OH-terminated α-cristobalite SiO2(101) with 4.9 single Si-OH groups per nm², band of the O-H stretch of hydrogen-bonded OH bonded to Si (one mode per cell) at the reacting site after the step O-Hf(C5H5)(OH)2* + H2O → O-Hf(OH)3* + CpH (earlier: HfCp(NMe2)3 binds at O-H and loses NMe2 as HNMe2, then H2O replaces the grafted group's NMe2 with OH, releasing HNMe2 (twice)), cell area 1.6 nm²
functional: r2SCAN+rVV10
remark: such values missed their lab check in r2SCAN+rVV10; the product may have lower forms; rough for a hydrogen-bonded group
anharmonicity-corrected wavenumber (Morse model): 2842 1/cm